Computed values

Sr2ZnF6 (I4/mmm) / SevenNet-l3i5 (machine-learned potential) / elastic constant C11: 135.9 GPa / elastic constant C12: 27.59 GPa / elastic constant C13: 51.49 GPa / elastic constant C33: 69.36 GPa / elastic constant C44: -16.58 GPa
Co6FeV (P-6m2) / r2SCAN (remark: doubtful: the run may have ended in a false, metastable or unconverged electronic or spin state) / elastic constant C11: 83.03 GPa / elastic constant C12: 432.2 GPa / elastic constant C13: 108.7 GPa / elastic constant C33: 319.4 GPa / elastic constant C44: 65.02 GPa
AuCd4 (I4/m) / SevenNet-l3i5 (machine-learned potential) (remark: doubtful: the cell is unstable against strain in DFT) / elastic constant C11: 71.95 GPa / elastic constant C12: 61.06 GPa / elastic constant C13: 56.26 GPa / elastic constant C33: 72.15 GPa / elastic constant C44: -2.08 GPa
In4Al3N2P5 (R3m) / PET-OMat-S (machine-learned potential) / elastic constant C11: 78.98 GPa / elastic constant C12: 89.84 GPa / elastic constant C13: 45.65 GPa / elastic constant C33: 167.3 GPa / elastic constant C44: 29.63 GPa
AuCo7In4 (P-6m2) / PET-OMat-S (machine-learned potential) / elastic constant C11: 136.3 GPa / elastic constant C12: 176.8 GPa / elastic constant C13: 41.43 GPa / elastic constant C33: 214.6 GPa / elastic constant C44: 8.56 GPa
Pb2ZnO3 (P-3m1) / PBEsol (remark: doubtful: the cell is unstable against strain in DFT) / elastic constant C11: 107.4 GPa / elastic constant C12: 137.9 GPa / elastic constant C13: 93.91 GPa / elastic constant C33: 199.6 GPa / elastic constant C44: 40.97 GPa
MnAlBSnO6 (R3) / PET-OMat-S (machine-learned potential) / elastic constant C11: 212.1 GPa / elastic constant C12: 109.5 GPa / elastic constant C13: 34.04 GPa / elastic constant C33: 187.9 GPa / elastic constant C44: -8.97 GPa
AgLi2LaBi2 (P-3m1) / PET-OMAD-S (machine-learned potential) / elastic constant C11: 72.50 GPa / elastic constant C12: 29.06 GPa / elastic constant C13: 35.75 GPa / elastic constant C33: 57.50 GPa / elastic constant C44: 9.77 GPa
Al2Cu6IrNi3 (P3m1) / PET-OMat-S (machine-learned potential) / elastic constant C11: 282.8 GPa / elastic constant C12: 129.8 GPa / elastic constant C13: 86.67 GPa / elastic constant C33: 321.9 GPa / elastic constant C44: 34.91 GPa
Bi2O6RuTi (R3) / MACE-MPA-0 (machine-learned potential) / elastic constant C11: 181.7 GPa / elastic constant C12: 169.0 GPa / elastic constant C13: 86.64 GPa / elastic constant C33: 127.5 GPa / elastic constant C44: 35.27 GPa
Br6Cs2Ta (P-3m1) / MACE-MPA-0 (machine-learned potential) / elastic constant C11: 18.32 GPa / elastic constant C12: 7.04 GPa / elastic constant C13: 4.74 GPa / elastic constant C33: 19.39 GPa / elastic constant C44: -0.11 GPa
NiRu2Si2Sn (P4/mmm) / SevenNet-l3i5 (machine-learned potential) (remark: doubtful: it relaxed to a cell whose proportions differ from the given one's by over 8%) / elastic constant C11: 299.5 GPa / elastic constant C12: 153.6 GPa / elastic constant C13: 132.3 GPa / elastic constant C33: 251.1 GPa / elastic constant C44: -59.31 GPa
AlNb2Pt4Ti (R-3m), lattice parameters set to TiNb2Ru4Al values / PET-OMat-S (machine-learned potential) / elastic constant C11: 378.2 GPa / elastic constant C12: 282.7 GPa / elastic constant C13: 169.6 GPa / elastic constant C33: 463.7 GPa / elastic constant C44: 34.43 GPa
CuV (Pm-3m) / LDA (remark: doubtful: the cell is unstable against strain in DFT) / elastic constant C11: 158.2 GPa / elastic constant C12: 226.7 GPa / elastic constant C44: 93.11 GPa
Na4ZnBi2 (R-3m) / PET-MAD-S 1.6+D3(BJ) (machine-learned potential) / elastic constant C11: 33.93 GPa / elastic constant C12: 8.11 GPa / elastic constant C13: 5.40 GPa / elastic constant C33: 45.93 GPa / elastic constant C44: -2.09 GPa
N2Pb2Sr (P-3m1), lattice parameters set to SrCa2N2 values / PBEsol / elastic constant C11: 108.7 GPa / elastic constant C12: 62.21 GPa / elastic constant C13: 121.2 GPa / elastic constant C33: 103.8 GPa / elastic constant C44: 46.18 GPa
Co4Fe3 (R3) / MACE-MPA-0 (machine-learned potential) / elastic constant C11: 244.9 GPa / elastic constant C12: 108.9 GPa / elastic constant C13: 76.06 GPa / elastic constant C33: 285.1 GPa / elastic constant C44: 32.08 GPa
Al4Ca2Ga3Ni (P-4m2) / PBEsol (remark: doubtful: the cell is unstable against strain in DFT) / elastic constant C11: 99.77 GPa / elastic constant C12: 51.72 GPa / elastic constant C13: 51.26 GPa / elastic constant C33: 132.8 GPa / elastic constant C44: -236.6 GPa
AlBiO3 (R-3c) / WC / elastic constant C11: 296.9 GPa / elastic constant C12: 176.6 GPa / elastic constant C13: 95.15 GPa / elastic constant C33: 371.6 GPa / elastic constant C44: 59.03 GPa
CoIrRuTi (F-43m) / PBEsol (remark: doubtful: the cell is unstable against strain in DFT) / elastic constant C11: 131.9 GPa / elastic constant C12: 279.2 GPa / elastic constant C44: -15.32 GPa
NbRb3Te4 (I-43m) / MACE-MPA-0 (machine-learned potential) / elastic constant C11: 29.71 GPa / elastic constant C12: 7.05 GPa / elastic constant C44: -1.50 GPa
NaInMoF6 (P312) / PET-OMat-S (machine-learned potential) / elastic constant C11: 40.11 GPa / elastic constant C12: 20.46 GPa / elastic constant C13: 14.24 GPa / elastic constant C33: 20.27 GPa / elastic constant C44: -2.12 GPa
NbO4Yb (I4_1/amd) / PET-OMat-S (machine-learned potential) / elastic constant C11: 231.1 GPa / elastic constant C12: 79.89 GPa / elastic constant C13: 83.81 GPa / elastic constant C33: 242.8 GPa / elastic constant C44: -0.16 GPa
AgInSiTe4Zn (I-4) / PET-MAD-S 1.6 (machine-learned potential) (remark: doubtful: the cell is unstable against strain in DFT) / elastic constant C11: 49.33 GPa / elastic constant C12: 34.70 GPa / elastic constant C13: 34.25 GPa / elastic constant C33: 41.93 GPa / elastic constant C44: -3.67 GPa
CoCuNbRh (F-43m) / MACE-MPA-0 (machine-learned potential) / elastic constant C11: 215.0 GPa / elastic constant C12: 219.7 GPa / elastic constant C44: 126.1 GPa
CoSc4 (I4/m) / PET-OMat-S (machine-learned potential) / elastic constant C11: 68.09 GPa / elastic constant C12: 58.57 GPa / elastic constant C13: 42.47 GPa / elastic constant C33: 122.7 GPa / elastic constant C44: 31.36 GPa
Al3CuMo2 (P4/mmm), lattice parameters set to Ti3Mo2Cu values / PET-OMat-S (machine-learned potential) / elastic constant C11: 49.83 GPa / elastic constant C12: 52.81 GPa / elastic constant C13: 137.2 GPa / elastic constant C33: 103.4 GPa / elastic constant C44: 61.82 GPa
AgCo2Cu4Ru (R-3m) / SevenNet-0 (machine-learned potential) / elastic constant C11: 221.2 GPa / elastic constant C12: 135.8 GPa / elastic constant C13: 110.9 GPa / elastic constant C33: 201.7 GPa / elastic constant C44: 16.21 GPa
WNi4Ag3 (I4/mmm), on the lattice of WPt4Ag3 / PET-OMat-S (machine-learned potential) / elastic constant C11: 84.16 GPa / elastic constant C12: 35.00 GPa / elastic constant C13: 15.99 GPa / elastic constant C33: 0.37 GPa / elastic constant C44: 26.22 GPa
AgPdSn (P4/nmm) / MACE-MPA-0 (machine-learned potential) / elastic constant C11: 90.18 GPa / elastic constant C12: 95.35 GPa / elastic constant C13: 65.49 GPa / elastic constant C33: 73.24 GPa / elastic constant C44: 15.10 GPa
YS2 (P42/mnm) / PBEsol (remark: doubtful: the cell is unstable against strain in DFT) / elastic constant C11: -10.21 GPa / elastic constant C12: 146.1 GPa / elastic constant C13: 47.41 GPa / elastic constant C33: 94.79 GPa / elastic constant C44: -14.27 GPa
face-centered cubic Ta / r2SCAN (remark: doubtful: the cell is unstable against strain in DFT) / elastic constant C11: 124.2 GPa / elastic constant C12: 236.5 GPa / elastic constant C44: 82.16 GPa